First-principles data

- hexagonal Pt2Si (diplatinum silicide) in No. 189: DFT (LDA) density of states within about 0.2 eV of the Fermi energy 0.198 states/eV per atom
- tetragonal perovskite barium titanate: hybrid DFT (HSE06) theoretical minimum direct band gap 3.714 eV [lab value: smallest direct gap 3.13 eV (tetragonal, single crystal, 298 K, from k^2 extrapolation, optical absorption edge)]